Computed values

Formula & Symmetry & Case & Theory & Result \\
\hline
Ga₃Sc₅ & C2/m, No. 12 & Hf substitutional on Sc (site 3 of 4), on 1 of 20 sublattice sites & r2SCAN & cell length a 8.039 Å; b 13.91 Å; length of lattice vector c 5.945 Å; mean distance between the dopant and its 15 nearest neighbours 3.294 Å; per-atom volume change ΔV/V_0 -0.526 % \\
Sc₆Se₅Zn & C2/m, No. 12 & - & r2SCAN & cell length a 6.704 Å; b 11.60 Å; length of lattice vector c 6.697 Å; calculated density 4.938 g cm⁻³; average nearest-neighbor distance ⟨d_NN⟩ 2.676 Å; conventional unit cell angle β 109.5 deg \\
CNTaW & P6̄m2, No. 187 & - & r2SCAN & cell length a 2.932 Å; length of lattice vector c 11.48 Å \\
yttrium fluoroselenide & P6̄m2, No. 187 & Sr substitutional on Y, on 1 of 8 sublattice sites & r2SCAN & cell length a 3.980 Å; length of lattice vector c 4.102 Å; mean distance between the dopant and its 3 nearest neighbours 2.437 Å; per-atom volume change ΔV/V_0 2.670 % \\
PSc₆Se₂Te₃ & C2/m, No. 12 & Y substitutional on Sc (site 2 of 2), on 1 of 18 sublattice sites & r2SCAN & cell length a 6.904 Å; b 11.97 Å; length of lattice vector c 7.029 Å; mean distance between the dopant and its 6 nearest neighbours 2.910 Å; per-atom volume change ΔV/V_0 1.074 % \\
InLaSr₂Te₄ & P2/m, No. 10 & - & r2SCAN & cell length a 8.018 Å; b 4.723 Å; length of lattice vector c 8.311 Å \\
AlHf₂Pt₂Sb & I4̄2d, No. 122 & - & r2SCAN & cell length a 6.267 Å; length of lattice vector c 12.53 Å; calculated density 12.09 g cm⁻³; average nearest-neighbor distance ⟨d_NN⟩ 2.667 Å; shortest interatomic contact 2.643 Å \\
silica & Cmc2₁, No. 36 & S substitutional on O (site 5 of 5), 3.12% S-doped & HSE06 & cell length a 8.563 Å; b 10.34 Å; length of lattice vector c 8.829 Å; mean distance between the dopant and its 2 nearest neighbours 2.112 Å; per-atom volume change ΔV/V_0 -0.739 % \\